First-principles data

formula & symmetry & theory & average volume per atom [A^3/atom] \\
\hline
CrRuPt4 & Pmmm & PBEsol & 14 \\
Mn2Ir3Al3 & P4/mmm & r2SCAN & 14 \\
Ca3LaGaSb4 & Cc & r2SCAN & 31 \\
NiPd5Hg4 & P4/mmm & r2SCAN & 17 \\
Li2BeTiO4 & I-4 & r2SCAN & 10 \\
WOsSi3 & I4mm & r2SCAN & 13 \\
BaCoTe3 & P21/c & r2SCAN & 31 \\
Sr2YMnO5 & C2/m & r2SCAN+U & 14 \\